DFT (PBEsol) predicts that the V_{Ti}× defect (next to 3 Cu, 6 Ga and 4 Ti) in Ti3CuGa3 intermetallic [C2/m] (42 atoms per supercell) has a density of states within about 0.4 eV of the Fermi level of 0.753 states/eV per atom.
EAM (force field) predicts that Pt2Au intermetallic [P-3m1] has a volume of 16.4 Å³ per atom.
BEEF-vdW gives Sc2PdPt8Bi [I4/mmm] (middle pair) a density of states within about 0.4 eV of the Fermi level of 0.529 states/eV per atom.
r2SCAN meta-GGA predicts that the (100) surface plane of Al2BP2As [I-4m2] (film thickness 9.1 Å) has a mean distance to the nearest neighbour of 2.190 Å, a distance between the film's outermost nuclei of 8.179 Å and a shortest distance between two atoms of 1.932 Å.